DFT results

| Formula | Symmetry | Theory | Average volume per atom [Å³/atom] |
|---|---|---|---|
| trigonal Ir2NiCu3 | P-3m1, No. 164 | MACE-MPA-0 (machine-learned potential) | 13 |